[rev-vdW-DF2] CoCl2, sheet: E_vac − E_CBM = 6.3 eV
[PBE+D3(BJ)] tungsten disulphide, 2D form, bilayer, parallel stacking, S over S: E_vac − E_CBM = 3.8 eV
[PBE+D3(BJ)] MoSeTe, 2D form, 2L, θ = 0°, Se-over-hollow registry (remark: doubtful): E_vac − E_CBM = 3.4 eV
[rSCAN] PtO2, sheet, two layers, parallel, O over O: E_vac − E_CBM = 5.6 eV
[revPBE+D3(BJ)] Zn2PBr, 2D form (remark: doubtful): E_vac − E_CBM = 3.7 eV
[PBE+D3(BJ)] Sb2SeTe2, 2D form (remark: doubtful): E_vac − E_CBM = 4.0 eV
[HSE06@PBE] CdInAlS4, 2D form, bilayer, one layer rotated by 180°, S over deeper-lying S (remark: doubtful): E_vac − E_CBM = 3.9 eV
[rev-vdW-DF2] GST-124, 2D form (remark: doubtful): E_vac − E_CBM = 4.4 eV
[LDA] AsSbSe2Te, 2D form, bilayer, 180° twist, Se on top of Te (remark: doubtful: the k-points may have missed a band edge, or a crossing of bands): E_vac − E_CBM = 4.8 eV
[HSE06@PBE] WSeTe, 2D form, bilayer, 180° twist, Te on top of Se (remark: doubtful): E_vac − E_CBM = 4.1 eV
[LDA] ScBiSe2Te, sheet, two layers, parallel, Te over Se (remark: doubtful): E_vac − E_CBM = 4.1 eV
[PBE0@PBE] ordered In0.5Ga0.5Se, 2D form, parallel-stacked bilayer, Se on top of In (remark: doubtful): E_vac − E_CBM = 4.1 eV
[PBEsol] lead dichloride, 2D form, bilayer, parallel stacking, Cl over Cl: E_vac − E_CBM = 4.4 eV
[LDA] SnZnSe2, sheet (remark: doubtful): E_vac − E_CBM = 5.3 eV
[PBE+D3] InTe, sheet, two layers, parallel, Te over In: E_vac − E_CBM = 4.0 eV
[PBE+D3(BJ)] tin(IV) sulfide, 2D form, untwisted bilayer, S over a subsurface S site of the other layer: E_vac − E_CBM = 5.2 eV
[PBEsol+D3] SbBiSeTe2, 2D form, bilayer, parallel stacking, Te over Te (remark: doubtful): E_vac − E_CBM = 4.4 eV
[PBE+D3(BJ)] Bi2Te2S, 2D form, bilayer, 180° twist, Te on top of Te: E_vac − E_CBM = 4.4 eV
[PBE+D3(BJ)] Al2TeSe, sheet, two layers, turned 180°, Se over Te (remark: doubtful): E_vac − E_CBM = 3.7 eV
[LDA] zirconium(IV) sulfide, 2D form, bilayer, one layer rotated by 180°, S over deeper-lying S (remark: doubtful): E_vac − E_CBM = 5.6 eV
[PBE+D3(BJ)] Zn2PI, 2D form, parallel-stacked bilayer, I on top of P (remark: doubtful): E_vac − E_CBM = 3.7 eV
[LDA] ordered GaSe0.5S0.5, 2D form, parallel-stacked bilayer, Se on top of Ga (remark: doubtful): E_vac − E_CBM = 4.3 eV
[HSEsol] BiSbTe3, 2D form (remark: doubtful): E_vac − E_CBM = 4.3 eV
[revTPSS] HfSe2, sheet, two layers, parallel, Se over a deeper Se: E_vac − E_CBM = 5.1 eV